Calculated properties

PBEsol on HSE06 bands + spin-orbit coupling predicts that Al2AsSb (P3m1) (+1% biaxial strain in the (0001) plane) has an isotropic average of the electron mobility at T = 300 K of 3037 cm²/Vs, a mean electron mobility in the plane of strain at 300 K of 3228 cm²/Vs, an electron mobility perpendicular to the strained plane at 300 K of 2654 cm²/Vs, a one-third of the trace of the hole mobility tensor at 300 K of 620.9 cm²/Vs, an average μh in the strain plane at 300 K of 843.9 cm²/Vs and an out-of-plane hole mobility at 300 K (normal to the strain plane) of 175.0 cm²/Vs. PBEsol on HSE06 bands + spin-orbit coupling gives rock salt magnesium selenide (ε_[111] = -1%, uniaxial) an isotropic average of the electron mobility at T = 300 K of 145.8 cm²/Vs, an electron mobility parallel to the applied stress at 300 K of 143.2 cm²/Vs, an electron mobility μe at 300 K averaged over directions normal to the stress axis of 147.1 cm²/Vs, a one-third of the trace of the hole mobility tensor at 300 K of 32.60 cm²/Vs, a hole mobility along the stress direction at 300 K of 61.77 cm²/Vs and a mean hole mobility transverse to the applied stress at 300 K of 18.01 cm²/Vs. PBEsol on HSE06 bands + spin-orbit coupling gives tetragonal AlGa2N3 (I-4m2, no. 119) ((110) plane strained biaxially by -1.5%) an isotropic average of the electron mobility at T = 300 K of 1292 cm²/Vs, a mean electron mobility in the plane of strain at 300 K of 1290 cm²/Vs, an electron mobility perpendicular to the strained plane at 300 K of 1296 cm²/Vs, a one-third of the trace of the hole mobility tensor at 300 K of 100.9 cm²/Vs, an average μh in the strain plane at 300 K of 109.7 cm²/Vs and an out-of-plane hole mobility at 300 K (normal to the strain plane) of 83.19 cm²/Vs. Experimentally, SiC (4H, P63mc) has a hole mobility of 0.012 m²/(V s), or 120 cm²/(V s) (300 K, undoped). Experimentally, unstrained SiC (4H, P63mc) has an electron mobility of 980 cm²/(V s) (298 K). PBEsol on HSE06 bands + spin-orbit coupling gives 4H-silicon carbide (ε_[11-20] = +2.4%, uniaxial) an isotropic average of the electron mobility at T = 300 K of 1054 cm²/Vs, an electron mobility parallel to the applied stress at 300 K of 2159 cm²/Vs, an electron mobility μe at 300 K averaged over directions normal to the stress axis of 501.2 cm²/Vs, a one-third of the trace of the hole mobility tensor at 300 K of 308.3 cm²/Vs, a hole mobility along the stress direction at 300 K of 165.9 cm²/Vs and a mean hole mobility transverse to the applied stress at 300 K of 379.5 cm²/Vs. PBEsol on HSE06 bands + spin-orbit coupling predicts that rhombohedral AlN4ScY2 (R-3m, no. 166) has an isotropic average of the electron mobility at T = 300 K of 518.9 cm²/Vs, a μn (⊥ c, T = 300 K) of 531.2 cm²/Vs, a mobility of electrons parallel to the c axis at T = 300 K of 494.3 cm²/Vs, a one-third of the trace of the hole mobility tensor at 300 K of 286.2 cm²/Vs, a μh,ab (300 K) of 207.0 cm²/Vs and a hole mobility along the c axis at 300 K of 444.5 cm²/Vs. PBEsol on HSE06 bands + spin-orbit coupling predicts that trigonal STeW (P-3m1, no. 164) has an isotropic average of the electron mobility at T = 300 K of 106.2 cm²/Vs, a μn (⊥ c, T = 300 K) of 114.1 cm²/Vs, a mobility of electrons parallel to the c axis at T = 300 K of 90.27 cm²/Vs, a mean electron mobility in the plane of strain at 300 K of 114.1 cm²/Vs, an electron mobility perpendicular to the strained plane at 300 K of 90.27 cm²/Vs and a one-third of the trace of the hole mobility tensor at 300 K of 126.5 cm²/Vs. PBEsol on HSE06 bands + spin-orbit coupling predicts that orthorhombic GeSi (Imm2, no. 44) (pressure: 1 GPa) (remark: doubtful) has an isotropic average of the electron mobility at T = 300 K of 4793 cm²/Vs and a one-third of the trace of the hole mobility tensor at 300 K of 1769 cm²/Vs. Measurements on unstrained BeTe (zincblende, F-43m) find a hole mobility of 20 cm²/(V s) (298 K). PBEsol on HSE06 bands + spin-orbit coupling gives B3 beryllium telluride ((110) plane strained biaxially by -1.2%) an isotropic average of the electron mobility at T = 300 K of 465.8 cm²/Vs, a mean electron mobility in the plane of strain at 300 K of 330.9 cm²/Vs, an electron mobility perpendicular to the strained plane at 300 K of 735.6 cm²/Vs, a one-third of the trace of the hole mobility tensor at 300 K of 821.8 cm²/Vs, an average μh in the strain plane at 300 K of 1002 cm²/Vs and an out-of-plane hole mobility at 300 K (normal to the strain plane) of 461.5 cm²/Vs.